With DFT (PBE), we obtain for Si4GeC3 (#215) a lattice constant a of 4.698 Å, a density of 3.538 g/cm³ and a mean distance to the nearest neighbour of 2.010 Å.
Calculations on CdMnTe2 (#160) ([11-20] axis strained uniaxially by -0.75%) with DFT (PBE) (remark: not the ground state) yield a net moment of 1.25 μB/atom.